Computed values

amorphous InGaZnO4 of low density (5.24 g/cm³), O atom (bonded to 2 In and 2 Zn; 3.44 Å from the defect) at interstitial H (charge +1; as a hydroxyl; nearest metals Ga at 2.4 Å, Ga at 2.5 Å, Ga at 2.5 Å, Ga at 2.6 Å and Zn at 2.8 Å) by r²SCAN (remark: not checked against measurements; a learned potential made the glass; without the cell's charged background, about 0.2 eV higher per unit of positive charge; with the core hole its sign may differ) -> initial-state O 1s binding-energy shift (relative to its element's mean in the defect-free film) 0.26 eV, initial-state O 1s binding-energy shift (relative to the same atom without the defect) 0.13 eV